DFT results

At the PBEsol at r²SCAN's lattice level, a B interstitial defect (B_i) in α-quartz silicon(IV) oxide (space group P3_221) (charge +3, C2 symmetry, local vibrational mode: the 2nd highest of 4, in a phonon gap) (remark: its lab check passed, but had no case like this) shows an ω_harm of 945 cm^-1.

According to LAK on r²SCAN geometries, an O atom (bonded to 1 In, 1 Ga and 1 Zn at 1.83 to 2.06 Å) in amorphous InGaZnO4 of low density (5.24 g/cm³) (defect-free, quenched sample 6) (remark: such values missed their lab check; a learned potential made the glass) has a ¹⁷O quadrupolar coupling constant C_Q of 4.78 MHz.